Calculated properties

With r2SCAN shifted to the HSE06 gap, we obtain for Ag2ZrF6 (C2/c) a direct absorption edge (α = 1 μm⁻¹) of 5.06 eV, a computed offset of the absorption onset above the band gap of 0.82 eV, a direct absorption edge (α = 10 μm⁻¹) of 6.34 eV, an α at 589 nm (direct transitions only) of 0.00 per μm and a theoretical maximum power conversion efficiency of a 0.5 μm thick solar cell from direct absorption of 0.0 %.
With r2SCAN shifted to the HSE06 gap, we obtain for Ba2SrTi2O7 (I4/mmm) a direct absorption edge (α = 1 μm⁻¹) of 3.66 eV, a computed offset of the absorption onset above the band gap of 0.21 eV, a direct absorption edge (α = 10 μm⁻¹) of 4.26 eV, an α at 589 nm (direct transitions only) of 0.00 per μm and a theoretical maximum power conversion efficiency of a 0.5 μm thick solar cell from direct absorption of 0.5 %.